When a Nb-on-Ta substitution (NbTa) in Pt2TaSe6 [P-3m1, no. 164] (on 1 of 4 sublattice sites) is calculated with rVV10, the ΔE_sub is -0.23 eV.

When a Si-on-Ga substitution (SiGa) (4-fold site) in Ga3Ir4TaCa2 [C222, no. 21] (on 1 of 9 sublattice sites) is calculated with DFT (r2SCAN), the a-axis lattice constant is 5.875 Å, the cell parameter along the b axis is 5.878 Å, the c is 10.77 Å, the average distance from the dopant site to its 4 nearest neighbors is 2.447 Å and the relative change in volume per atom is -0.474 %.

When a (001) film of calcium hexafluorotitanate (CaTiF6) (thickness ≈ 8 Å, Cl substituted for the outermost F) is calculated with rev-vdW-DF2, the E_vac − E_CBM is 4.91 eV.

We ran DFT (r2SCAN) on the Cu7Co (010) surface [P21/m, no. 11] (3.7 Å thick film) and found that its surface energy σ is 1.86 J/m^2.